Computed values

With rVV10, we obtain for a free-standing 2D crystal of AuH4CoO4 (space group P-1) (1L) (remark: doubtful: the cells may differ in a second way, such as a distortion that only some of them made, so their differences needn't come from the stated change) a cleavage energy of 0.1 J/m2. Calculations on a sheet of WSSe (space group R3m) (5 layers) with PBE+D3(BJ) yield a cleavage energy of 0.7 J/m2.